{"formula": "α-quartz SiO2(10-10) covered with vicinal silanols at a density of 7.6 nm⁻²", "case": "band of the O-H stretch of OH bonded to Si (one mode per cell) at the reacting site after the step O-H* + HfCl4 → O-HfCl3* + HCl, simulation cell of 1.3 nm²", "xc": "GGA-PBEsol", "remark": "the product may have lower forms", "mean length of the bonds involved in the stretch [angstrom]": 0.974}